First-principles data

Calculations on an In DB (neighbors: 2 As, 1 O) near the HfO2/InAs(001) interface (In-terminated InAs) (InAs side, 0.2 Å from interface 1, i.e. the upper (001) face of InAs with cation termination meeting HfO2) with r²SCAN (remark: one site in one model; one charge is only metastable; the same calculation in HSE06 failed its lab check on Si and SiC) yield a +1/0 trap level above the InAs valence band edge of 0.73 eV, a +1/-1 trap level above the InAs valence band edge of 0.75 eV and a 0/-1 trap level above the InAs valence band edge of 0.77 eV.